Calculated properties

RPBE + dilute-defect thermodynamics gives palladium silicide (P-62m) (Si-rich by 0.2 at.%) (remark: the same calculation in r2SCAN missed its lab check on diffusion in compounds; a lower path may exist; may not be converged with the cell's size; the crystal distorts easily, so it may depend on the cell) a total effective activation energy Q for diffusion perpendicular to the c axis by the Pd antisite/vacancy defect pair at 300 °C, sum of formation and migration terms of 5.48 eV.